compound  symmetry  system  functional  remark  result
Ti$_3$Ni  Pm$\bar{3}$n, no. 223  Zn incorporated on the Ni sublattice, 1/8 substitution  GGA-PBEsol  -  density of states within about 0.4 eV of the Fermi level 1.280 states/eV per atom
HfVS$_4$  P$\bar{3}$m1, no. 164  Ti incorporated on the vanadium sublattice, 1/6 substitution  r²SCAN+D3(BJ)  -  density of states within about 0.4 eV of the Fermi level 0.335 states/eV per atom; spin polarisation near the Fermi level 85.49 %; net spin moment of the cell 5.047 μB; largest spin moment on one atom 1.300 μB
delafossite PtCoO$_2$  -  Au incorporated on the Co sublattice, 1/7 substitution  WC  -  density of states within about 0.4 eV of the Fermi level 0.427 states/eV per atom; net spin moment of the cell 0.004 μB; largest spin moment on one atom 0.002 μB
W4Ir3RhNi16  P-43m  -  r²SCAN  -  density of states within about 0.4 eV of the Fermi level 0.999 states/eV per atom; energy of mixing from WRhNi4 and WIrNi4 in the F-43m structure 0.332 meV/atom
Ca$_2$InBi$_5$  I4/mmm, no. 139  neutral interstitial In, periodic cell with 32 atoms  r²SCAN+D3(BJ)  -  density of states within about 0.4 eV of the Fermi level 0.451 states/eV per atom
Fe$_5$Co  P$\bar{3}$m1, no. 164  Zn incorporated on the Fe sublattice (site 2 of 5), 2.5% Zn doping  GGA-PBEsol  doubtful: the cells may be in different spin or electronic states, so their differences needn't come from the stated change  density of states within about 0.4 eV of the Fermi level 1.263 states/eV per atom
δ-Pd2Al3  P-3m1  Be substituting for Pd, 1 in 18  r²SCAN+SOC  -  density of states within about 0.4 eV of the Fermi level 0.217 states/eV per atom
Ca$_4$Cu$_3$Zn  Pmm2, no. 25  neutral interstitial Cu, periodic cell with 32 atoms  HSE  -  density of states within about 0.4 eV of the Fermi level 0.475 states/eV per atom
Mg9In2Al  P4/mmm  -  GGA-PBEsol  -  density of states within about 0.4 eV of the Fermi level 0.399 states/eV per atom
Pd9In2Sb  P4/mmm  Cd substituting for In, 1 in 8  HSE  -  density of states within about 0.4 eV of the Fermi level 0.382 states/eV per atom
ordered Hf$_{0.5}$Zr$_{0.5}$SeTe  P3m1, no. 156  -  rVV10  doubtful  density of states within about 0.4 eV of the Fermi level 0.296 states/eV per atom
MoAl$_{12}$  Im$\bar{3}$, no. 204  Ti incorporated on the Al sublattice, 4.17% Ti doping  LDA  -  density of states within about 0.4 eV of the Fermi level 0.392 states/eV per atom
Y$_2$Au  Pnma, no. 62  Cd incorporated on the Au sublattice, 1/8 substitution  r²SCAN-L  -  density of states within about 0.4 eV of the Fermi level 0.835 states/eV per atom
GeSi8C  Imm2  -  HSE  -  density of states within about 0.4 eV of the Fermi level 0.018 states/eV per atom
TaNb$_2$Ge$_6$  C222, no. 21  Sn incorporated on the Ta sublattice, 1/4 substitution  HISS  -  density of states within about 0.4 eV of the Fermi level 0.277 states/eV per atom
Hf$_3$PtCu$_2$Zn$_3$  P31m, no. 157  neutral interstitial C atom, periodic cell with 27 atoms  r²SCAN  -  density of states within about 0.4 eV of the Fermi level 0.568 states/eV per atom
Ti2SiAs3  P-4m2  -  r²SCAN+SOC  -  density of states within about 0.4 eV of the Fermi level 0.310 states/eV per atom
YRhPdIn  F-43m  neutral In-on-Rh antisite, 32-atom cell  r²SCAN+SOC  -  density of states within about 0.4 eV of the Fermi level 0.531 states/eV per atom
WTiSiC$_3$  P3m1, no. 156  N incorporated on the C sublattice (next to 1 Ti and 3 W), 1/12 substitution  r²SCAN  -  density of states within about 0.4 eV of the Fermi level 0.283 states/eV per atom
cubic ScN  -  -  GGA-PBEsol  -  density of states within about 0.4 eV of the Fermi level 0.041 states/eV per atom
Zr7TaC4N4  Pm  Hf substituting for Zr (site 3 of 7), 1 in 21  optB88-vdW  -  density of states within about 0.4 eV of the Fermi level 0.314 states/eV per atom
Nb$_2$AlC MAX phase  P6$_3$/mmc, no. 194  Be incorporated on the Al sublattice, 1/8 substitution  TASK  -  density of states within about 0.4 eV of the Fermi level 0.321 states/eV per atom
La6Al2NO  Fm-3m  Ga substituting for Al, 1 in 8  r²SCAN+SOC  -  density of states within about 0.4 eV of the Fermi level 0.526 states/eV per atom
MgInVCl$_6$  P312, no. 149  -  LDA  -  density of states within about 0.4 eV of the Fermi level 0.437 states/eV per atom; spin polarisation near the Fermi level 97.69 %; largest spin moment on one atom 2.036 μB